First-principles data

[r²SCAN] GaNb5Sb2 (space group #15): lattice constant a = 11.80 Å, lattice constant b = 10.58 Å, lattice constant c = 5.220 Å
[r²SCAN] GeP, Si substituting for P (SiP) in a sheet, 1 in 24: lattice constant a = 3.646 Å, height between the outermost atoms = 4.540 Å, mean distance from the doped site to its 3 nearest neighbours = 2.352 Å, change in area per atom = 0.803 %
[GGA-PBEsol] MnCsAs (space group #129) (remark: doubtful: this method may have relaxed the cell to another structure than the given one): lattice constant a = 4.090 Å, lattice constant c = 12.43 Å
[r²SCAN] SnTi2Hf2S10, Cl substituting for S (ClS) (next to 1 Sn and 2 Ti) in a sheet, 1 in 30: lattice constant a = 3.577 Å, lattice constant b = 31.14 Å, height between the outermost atoms = 3.019 Å, mean distance from the doped site to its 3 nearest neighbours = 2.693 Å, change in area per atom = 0.295 %